DFT results

ScNbO4 [Cmc2_1]
functional: r²SCAN
remark: doubtful
CBM effective mass: 1.52 m0

vacancy-ordered double perovskite Cs2TeCl6, biaxially strained by +1% in the (001) plane
functional: GLLB-SC
CBM effective mass: 0.82 m0